anatase TiO₂ (I4₁/amd), P_O by DD-RSH-CAM (remark: an unsure finite-size correction; this method missed its lab check) → transition level above valence band (+7/+5) 3.95 eV, transition level below conduction band (+7/+5) 0.71 eV
atomic Br adsorbed on bare Cu(111), coverage 1.14 per nm² by vdW-DF2 → shortest bond from adsorbate Br to surface Cu 2.64 Å
IrCl₃⁻ + NH₂⁺ ion-pair channel of gas-phase IrCl₃(NH₂) under electron impact by ωB97M-V//ωB97X-D3(BJ) (remark: not checked against measurements; a ground state's spin is unsure) → thermochemical threshold energy at 0 K 10.09 eV
amorphous ZrF4, reaction ZrCl4* → Zr vacancy + ZrCl4(g) at a top Zr atom (originally bonded to 6 F), 1.39 nm² cell by RPBE//r²SCAN+rVV10 (remark: not checked against measurements; a state may be metastable; one site of one small amorphous model) → desorption energy of the etch product -0.73 eV
a-Si₂N₂O surface with 1.7 NH₂ nm⁻², 3.4 OH nm⁻² and 3.4 NH nm⁻², reaction O-[C3H9Si]* + HfCl4 → O-HfCl3* + [C3H9Si]Cl at a full inhibitor layer of (dimethylamino)trimethylsilane (bound by SiMe3(NMe2) + H* → SiC3H9* + C2H7N; 2.5 per nm²), 1.18 nm² periodic slab model by r²SCAN+rVV10 (remark: one patch of a glass that a learned potential made; the slab has a lower form) → Bader charge of the reacting O atom at the transition state -1.54 e, Bader charge of the reacting Si atom at the transition state 2.89 e, Bader charge of the reacting Hf atom at the transition state 2.51 e, Bader charge of the reacting Cl atom at the transition state -0.70 e
otherwise H-covered Si(110), band of the Si-H stretch of SiH bonded to three Si (one mode per cell) at the reacting site after the step NH3(g) → NH2* + H* (at two bonded surface atoms (bare Si and bare Si)), 1.3 nm² cell by rev-vdW-DF2 (remark: not checked against measurements; the product may have lower forms) → infrared intensity (per cell, field normal to the surface) 8.8 km/mol
amorphous InGaZnO₄ with a low mass density of 5.24 g cm⁻³, O atom (bonded to 2 In, 1 Ga and 1 Zn; to 1 In, 1 Ga and 1 Zn without the defect; 2.88 Å from the defect) at interstitial H (charge -1; as H on metal; nearest metals In at 1.7 Å, Ga at 2.7 Å, Zn at 3.0 Å, Zn at 3.3 Å and Ga at 3.5 Å) by r2SCAN (remark: not checked against measurements; a learned potential made the glass; usually not the lowest form at this charge; without the cell's charged background, about 0.2 eV higher per unit of positive charge; with the core hole its sign may differ) → initial-state O 1s binding-energy shift (relative to its element's mean in the defect-free film) 0.35 eV, initial-state O 1s binding-energy shift (relative to the same atom without the defect) 0.20 eV
aqueous ligand substitution [Sn(OH)₄(H₂O)₂] + H₃PO₄ → [Sn(H₂PO₄)(OH)₃(H₂O)₂] + H₂O, ligand, in any protonation state: phosphate by PBE0-D3(BJ)/SMD//B3LYP-D4 with 12 explicit outer waters (remark: not checked against measurements, and ωB97M-V/SMD's mean absolute error on binding constants is 1.8 log units) → log10 of the equilibrium constant at 25 °C 2.3
anatase TiO2 with 2 Sc for Ti and 1 Mo for Ti in 8 formula units, lowest arrangement found, stress-free, space group Cm, the ideal anatase cell's axes a ≤ b, single domain at 0 K and fixed strain by PBEsol (remark: the same calculation in r2SCAN+rVV10 missed its lab check; a very soft mode makes the permittivity uncertain along one axis; functionals disagree over twofold along one direction; the cell is polar, so this may be a frozen ferroelectric's response) → mean static permittivity 103, static permittivity along a 210, static permittivity along b 74.2, static permittivity along c 24.1
Ru(CH₂CHCHCH₂)(CO)₂* on Ru(0001) by rev-vdW-DF2 → net Bader charge on the adsorbate -0.61 e, work function change on adsorption (one adsorbate per 1.02 nm²) -0.43 eV, highest harmonic wavenumber of the adsorbate 3112 cm-1
3C-SiC, H_C, charge state 0, 1 unpaired spin, H displaced from the lattice site, defect density 1e20 cm⁻³, RTA at 300 K by r²SCAN + T-matrix and Boltzmann transport (remark: this method missed its lab check; leaves out scattering by the defect's spin or reorientation; may not be converged in the phonon mesh) → phonon frequency (below which 50% of the heat is carried) 1.9 THz, phonon mean free path (below which 50% of the heat is carried) 3700 nm
a-InGaZnO (In:Ga:Zn = 3:1:2), In atom (with a share of the trapped electrons; neighbours O at 2.08, 2.11, 2.24 and 2.27 Å; nearest metal In at 2.81 Å; 5.21 Å from the defect) at interstitial H (charge -1; as a hydroxyl; nearest metals In at 2.6 Å, In at 2.6 Å, Ga at 2.7 Å, Zn at 2.8 Å and In at 3.1 Å) by LAK on r²SCAN geometries (remark: such values missed their lab check, which had only other elements; a learned potential made the glass; it may ionize in a larger cell; metals trap two of the electrons, and in HSE06 such forms are almost never as stable as charge +1) → quadrupole coupling C_Q of ¹¹⁵In 300 MHz, field-gradient asymmetry η 0.68
a-InGaZnO (In:Ga:Zn = 10:1:1), Ga atom (bonded to 4 O; 3.67 Å from the defect) at an O vacancy holding one H (charge +1; as H on metal; the missing O was bonded to 3 In; nearest metals In at 1.8 Å, In at 2.2 Å, In at 2.3 Å, In at 3.2 Å and In at 3.6 Å) by HSE06 on r²SCAN geometries (remark: such values missed their lab check; a learned potential made the glass) → quadrupole coupling C_Q of ⁷¹Ga -11.5 MHz
a-InGaZnO (In:Ga:Zn = 2:2:1), 14 Zn atoms, pristine, quenched model 8 by r2SCAN (remark: not checked against measurements; a learned potential made the glass) → mean initial-state Zn 1s binding-energy shift (of the 11 bonded to 4 O, relative to the mean of all) 0.03 eV, mean initial-state Zn 1s binding-energy shift (of the 3 bonded to 5 O, relative to the mean of all) -0.11 eV
amorphous In-Ga-Zn oxide (In:Ga:Zn = 2:1:3), O atom (bonded to 2 In and 2 Zn; 2.96 Å from the defect) at an O vacancy holding two H (charge 0; as two H on metals; the missing O was bonded to 1 In, 1 Ga and 2 Zn; nearest metals Ga at 1.9 Å, Zn at 2.1 Å, Zn at 2.1 Å, In at 2.4 Å and Zn at 3.3 Å) by r2SCAN (remark: not checked against measurements; a learned potential made the glass; with the core hole its sign may differ) → initial-state O 1s binding-energy shift (relative to its element's mean in the defect-free film) 0.01 eV, initial-state O 1s binding-energy shift (relative to the same atom without the defect) 0.16 eV
amorphous SiO2 with 4.1 OH per nm², reaction O-H* + SiMe3Cl → O-SiMe3* + HCl (first ligand exchange), 1.45 nm² cell by RPBE//r²SCAN+rVV10 (remark: r2SCAN+rVV10 missed its lab check on barriers; one patch of a glass that a learned potential made; the reference surface relaxed to a lower form) → activation barrier (from the adsorbed state) 1.31 eV, transition-state energy (relative to the separated reactants) 1.46 eV, reverse barrier (from the adsorbed products) 1.12 eV, overall barrier (largest rise from any state to a later one, desorption included) 1.46 eV
reaction WF₆(g) + SiHCl₃(g) → W(SiCl₃)F₅(g) + HF(g) by ωB97X-D3(BJ) → W-F distance (reacting bond in the first reactant) 1.84 Å, W-F Mayer bond order (reacting bond in the first reactant) 1.09, Hirshfeld charge on the W in the first reactant 0.99 e, H-Si distance (reacting bond in the second reactant) 1.47 Å, H-Si Mayer bond order (reacting bond in the second reactant) 0.94
In₄AsP₃ (P4̄3m), Cuᵢ, atomically ordered alloy by HSE06 → distance from the Cu atom to its nearest neighbour, P (charge +1) 2.45 Å
SnO₂ (tetragonal, P42/mnm) with 6.25% W occupancy of the Sn site (1.7×10²¹ cm⁻³), periodic dopants in the neutral charge state, lattice vectors of the r2SCAN-relaxed undoped host by r2SCAN (remark: not checked against measurements) → mean linear lattice strain if the cell were freed 0.103 %, lattice strain along c if the cell were freed 0.349 %, lattice strain perpendicular to c if the cell were freed -0.020 %, linear lattice strain per dopant density 0.60 Å³, calculated change in the band gap from the dopants' lattice strain alone -0.046 eV
hexagonal SiC (4H, P6₃mc) containing 7.6×10²⁰ Al atoms/cm³ in place of 1.56% of the Si atoms, neutral dopant in a periodic supercell, hexagonal site with 4 C neighbors, undoped r2SCAN lattice parameters, 3m site symmetry, without SOC by HSE06 on r²SCAN geometries (remark: this method missed its lab check; another form is close in energy, and other methods may prefer it) → optical effective mass of the holes 1.08 m_e, unscreened plasma energy 0.982 eV
theta-CuAl₂, Va_Al by PBEsol (remark: not checked against measurements) → lowest principal value of the elastic dipole (positive if it expands the crystal) -5.1 eV, middle principal value of the elastic dipole (positive if it expands the crystal) -3.9 eV, highest principal value of the elastic dipole (positive if it expands the crystal) -0.3 eV
LaNi₄B (P6/mmm), relaxed using the r2SCAN functional by LAK + Boltzmann transport with a constant mean free path (remark: the same calculation in r2SCAN missed its lab check; so anisotropic that a polycrystal's value can lie far from the mean) → apparent carrier density from the size of the mean Hall coefficient at 295 K 2.03 ×10²² cm⁻³, Hall mobility at 295 K per nm of mean free path 1.82 cm²/(V s)
O at an interstitial site in amorphous Ga-Zn oxide (Ga:Zn = 2:1 at. ratio), peroxo species when q = 0, r(O–Ga) = 2.06, 2.22 Å and, for the partner atom, r(O′–Ga) = 1.95, 2.08 Å by HISS (remark: a learned potential made the glass; not checked against measurements, and a related check on crystals missed; a single hole may be bound too weakly; one site in one model) → transition level below conduction band (0/-1) 1.64 eV, transition level below conduction band (-1/-2) 2.10 eV, transition level above valence band (0/-1) 2.15 eV, transition level above valence band (-1/-2) 1.70 eV
Mo (Im3̄m), step along the [01̄1] direction, of the type produced by an offcut toward (100), on the (211)-oriented surface, unreconstructed, monatomic step, from vicinal (833), terrace width 9.9 Å by PBEsol → lowering of the step energy by relaxation (per period) 71 meV, number of missing neighbours per period (within 3.25 Å, beyond the terraces') 0.67, step period 4.42 Å, step height 1.28 Å